Calculated properties

Crystal  System  Method  Remark  Result
coincidence interface of Cu(111) with N-terminated WC-type TaN(0001)  matched at 4:3 surface cells, rotated by 30°, TaN strained by -0.6% and -0.6%  r²SCAN  an idealized interface  nearest-neighbour Cu–N distance across the interface 1.88 angstrom; nearest-neighbour Cu–Ta distance across the interface 2.92 angstrom
the coincidence interface of Cu(111) with Ti-terminated TiN(111)  matched at 4:3 surface cells, rotated by 30°, TiN strained by -2.4% and -2.4%  r²SCAN  an idealized interface  nearest-neighbour Cu–N distance across the interface 3.52 angstrom; nearest-neighbour Cu–Ti distance across the interface 2.50 angstrom